Computed values

Formula  Symmetry  Case  Theory  Remark  Result  experimental value
Ga2PAs (100) surface  P-4m2  d_slab = 9.8 Å  GGA-PBEsol  -  E_vac − E_VBM 5.04 eV  -
ScIn2N3  Immm  -  GGA-PBEsol  -  effective mass of electrons 0.13 m_e  -
Li2IrGa  F-43m  substitutional zinc impurity at the gallium site, substitution level 1/8  PET-OMAD-S (machine-learned potential)  -  energy of substitution 0.88 eV  -
zinc-blende AlAs (110) surface  -  d_slab = 12.0 Å  revPBE+D3(BJ)  -  surface formation energy 1.13 J m⁻²  -
InGaSe2  Cm  nanosheet, thickness of 2 layers  PBE+D3(BJ)  -  average nearest-neighbor distance ⟨dNN⟩ 2.535 Å; separation of the outermost nuclei along the surface normal 13.49 Å; average interlayer spacing 8.172 Å  -
CaMg2AsN  C2/m  -  r²SCAN  -  maximum phonon frequency at Γ (simulation cell) 577.3 1/cm  -
Hf12As2S19Se3  P1  short dopant–dopant distance  r2SCAN+rVV10  doubtful: it includes the strain energy of another functional's geometry  defect pairing energy (negative when pairing is favourable) -1.127 eV  -
CsRbFCl (110) surface  P4mm  d_slab = 6.3 Å  GGA-PBE  -  average nearest-neighbor distance ⟨dNN⟩ 2.825 Å; film thickness t from the outermost nuclear positions 3.427 Å; minimum interatomic distance 2.647 Å  -
Sn2GeSe6  -  neutral tin vacancy in a sheet, supercell size: 27 atoms  GGA-PBEsol  -  separation of the outermost nuclei along the surface normal 4.005 Å; average displacement of first-nearest-neighbor atoms away from the defect site 0.232 Å; largest atomic shift in the host crystal 1.126 Å  -
NaBeAs (11-20) surface  P63/mmc  d_slab = 5.7 Å  GGA-PBEsol  -  calculated direct gap Eg,dir 1.263 eV  -
epsilon-In2S3 (0001) surface  -  d_slab = 8.7 Å  LDA  -  calculated direct gap Eg,dir 1.708 eV  bulk In2S3 (β, I41/amd): smallest direct gap 2.03 eV (300 K, optical)
AlIn3As2Sb2  Fmm2  -  GGA-PBEsol  -  cell volume per atom 29.8 Å³/atom  -